{"formula": "SrLa2Nb2WO12", "sg": "C2/c, No. 15", "xc": "r2SCAN meta-GGA", "K_0 [GPa]": 100}
{"formula": "Ca2YC6", "sg": "Immm", "xc": "r2SCAN meta-GGA", "total magnetic moment per atom [μB/atom]": 0.00}